amorphous SiO2 with 4.1 OH per nm², reaction BuCCH → C6H10(HO)* (in which the surface's Si-O bond parts, with what it took from the surface in brackets; BuCCH = 1-hexyne), 1.45 nm² cell, gas at 10 Pa | transition-state theory on ωB97M-V//r2SCAN+rVV10 (remark: r2SCAN+rVV10 missed its lab check on sticking probabilities; one patch of a glass that a learned potential made; the slab has a lower form; with estimated vibrations) | log10[k(250 °C)/s⁻¹] for the adsorbed precursor state reacting -11.8